Calculated properties

Within DFT (PBE), CoRuSi₄ [R3̄m] (under an applied pressure of 12 GPa) is found to have a change in volume of -5.907 %.
SnZnO₂ [P4mm] (under an applied pressure of 2 GPa) was studied in PBE+D3(BJ), where its change in volume equals -7.102 %.
Within DFT (PBE), Pb₃Ge₂Si [P3m1] (under an applied pressure of 0.5 GPa) is found to have a change in volume of -1.296 %.
ZnSiN₂ [R3m] (under an applied pressure of 10 GPa) was studied in r2SCAN meta-GGA, where its change in volume equals -4.630 %.
Within DFT (PBEsol), CoIrMn₂ [C2/m] (under an applied pressure of 7.5 GPa) (remark: not the ground state) is found to have a change in volume of -2.259 %.
VW2MoS8 [P3m1] (at 1.5 GPa) was studied in PBE+D3(BJ), where its change in volume equals -2.635 %.
Within DFT (PBE), Sr2TiHfO6 [P4/mmm] (at 6 GPa) is found to have a change in volume of -3.353 %.
Pb₂Si₄C₃Ge₃ [P3m1] (under an applied pressure of 0.5 GPa) was studied in rev-vdW-DF2, where its change in volume equals -0.717 %.
LaScO3 [P3m1] (at 12 GPa) was studied in DFT (PBEsol), where its change in volume equals -7.611 %.
Within DFT-LDA, α-GaPO4 [P3121] (at 8 GPa) is found to have a change in volume of -13.75 %.
Within DFT (PBEsol), SnSi₇Ge₈ [P4̄m2] (under an applied pressure of 2 GPa) is found to have a change in volume of -2.416 %.
TiHfPb₂O₆ [P4/mmm] (under an applied pressure of 1.5 GPa) was studied in DFT (PBEsol), where its change in volume equals -0.795 %.
Within DFT (PBEsol), WC-type NbN (under an applied pressure of 9 GPa) is found to have a change in volume of -2.492 %.
RuSnAs₂ [R3m] (under an applied pressure of 1 GPa) was studied in DFT (PBEsol), where its change in volume equals -1.290 %.
Within DFT (PBE), In₅PAs₂Sb₂ [R3m] (under an applied pressure of 0.5 GPa) is found to have a change in volume of -1.087 %.
Within DFT (PBEsol), In₂Zr₄BO [P3̄m1] (under an applied pressure of 6 GPa) is found to have a change in volume of -4.557 %.
Within DFT (PBEsol), ZrAl₂SrO₆ [P4/mmm] (under an applied pressure of 9 GPa) is found to have a change in volume of -3.906 %.
Ni3Fe [R-3m] (at 6 GPa) was studied in DFT (PBEsol), where its change in volume equals -2.619 %.
Within DFT (PBEsol), Bi₃Sb₂Te₅ [R3̄m] (under an applied pressure of 1.5 GPa) is found to have a change in volume of -2.874 %.
MoVSSeTe₂ [P3m1] (under an applied pressure of 1.5 GPa) was studied in PBE+D3(BJ), where its change in volume equals -2.761 %.
Within DFT (PBE), Sc₂YN₃ [P3̄m1] (under an applied pressure of 6 GPa) is found to have a change in volume of -3.043 %.
GeSnN₂ [R3̄m] (under an applied pressure of 5 GPa) was studied in r2SCAN meta-GGA, where its change in volume equals -2.953 %.
Al₄Au₄ZrBa [P4mm] (under an applied pressure of 4 GPa) was studied in DFT (PBE), where its change in volume equals -4.179 %.
Within DFT (PBE), Al₂AgTi [P4/mmm] (under an applied pressure of 4.5 GPa) is found to have a change in volume of -3.739 %.